HSE06 predicts that C_i near the SiO$_{2}$/4H-SiC(11$\bar{2}$0) interface (defect bonded to 1 O and 1 Si at q = +2 and to 1 O and 2 Si at q = -2, located in amorphous SiO$_{2}$ 2.2 Å from interface 1) (remark: one site in one model; one charge is only metastable; includes a wider rearrangement of the stack; not converged with the cell's size; this method missed its lab check) has a transition level above valence band of 4H-SiC (-1/-2) of 4.28 eV, a transition level below conduction band of 4H-SiC (-1/-2) of -1.15 eV, a transition level above valence band of amorphous SiO2 (-1/-2) of 6.64 eV and a transition level below conduction band of amorphous SiO2 (-1/-2) of 0.83 eV.